{"compound": "Mn2FeGe3", "space_group": "Cmmm", "method": "r2SCAN", "crystal density [g cm⁻³]": 7.14, "energy above the convex hull of competing phases [meV/atom]": 54, "cohesive energy per atom [eV atom⁻¹]": 3.87, "total density of states (TDOS) at EF [per eV per atom]": 0.38}
{"compound": "MoTi", "space_group": "Pm-3m", "method": "r2SCAN", "crystal density [g cm⁻³]": 7.62, "cohesive energy per atom [eV atom⁻¹]": 5.16, "total density of states (TDOS) at EF [per eV per atom]": 1.814}
{"compound": "orthorhombic SnTi3", "method": "r2SCAN", "crystal density [g cm⁻³]": 6.03, "energy above the convex hull of competing phases [meV/atom]": 5, "cohesive energy per atom [eV atom⁻¹]": 4.67, "total density of states (TDOS) at EF [per eV per atom]": 0.71, "experiment": "SnTi3 (P63/mmc): density 6 g/cm³"}
{"compound": "Ni2Si3Zr2", "space_group": "C2/m", "method": "r2SCAN", "crystal density [g cm⁻³]": 5.97, "energy above the convex hull of competing phases [meV/atom]": 158, "cohesive energy per atom [eV atom⁻¹]": 5.68, "total density of states (TDOS) at EF [per eV per atom]": 0.49}
{"compound": "BT2", "space_group": "C2", "method": "r2SCAN", "crystal density [g cm⁻³]": 5.09, "energy above the convex hull of competing phases [meV/atom]": 5, "cohesive energy per atom [eV atom⁻¹]": 6.59, "experiment": "density 5.2 g/cm³ (monoclinic, single crystal)"}
{"compound": "BaMg3Ge2", "space_group": "C2/m", "method": "r2SCAN", "crystal density [g cm⁻³]": 4.01, "energy above the convex hull of competing phases [meV/atom]": 48, "cohesive energy per atom [eV atom⁻¹]": 2.95, "total density of states (TDOS) at EF [per eV per atom]": 0.32}
{"compound": "IrRh3", "space_group": "I4/mmm", "method": "r2SCAN", "crystal density [g cm⁻³]": 15.05, "energy above the convex hull of competing phases [meV/atom]": 3, "cohesive energy per atom [eV atom⁻¹]": 5.88, "total density of states (TDOS) at EF [per eV per atom]": 1.10}
{"compound": "L10 AgAu", "space_group": "P4/mmm", "method": "r2SCAN", "crystal density [g cm⁻³]": 14.58, "energy above the convex hull of competing phases [meV/atom]": -6, "cohesive energy per atom [eV atom⁻¹]": 3.22, "total density of states (TDOS) at EF [per eV per atom]": 0.26}
{"compound": "titanium carbosilicide MAX phase", "method": "r2SCAN", "crystal density [g cm⁻³]": 4.51, "energy above the convex hull of competing phases [meV/atom]": -9, "cohesive energy per atom [eV atom⁻¹]": 6.59, "total density of states (TDOS) at EF [per eV per atom]": 0.36, "experiment": "density 4.53 g/cm³ (ceramic)"}
{"compound": "Ir3Rh", "space_group": "I4/mmm", "method": "r2SCAN", "crystal density [g cm⁻³]": 20.06, "energy above the convex hull of competing phases [meV/atom]": 2, "cohesive energy per atom [eV atom⁻¹]": 6.72, "total density of states (TDOS) at EF [per eV per atom]": 0.92}
{"compound": "NiAs-type IrSb", "method": "optB86b-vdW", "crystal density [g cm⁻³]": 13.22, "energy above the convex hull of competing phases [meV/atom]": 116, "total density of states (TDOS) at EF [per eV per atom]": 0.51}
{"compound": "Li2Pd5P3", "space_group": "C2/c", "method": "r2SCAN", "crystal density [g cm⁻³]": 6.94, "energy above the convex hull of competing phases [meV/atom]": 34, "cohesive energy per atom [eV atom⁻¹]": 3.98, "total density of states (TDOS) at EF [per eV per atom]": 0.28}